formula & space group & theory & magnetisation μ0M [T] & degree of spin polarisation at the Fermi energy [%] \\
\hline
ScHfCo2 & Fm-3m & r²SCAN & 0.21 & 62 \\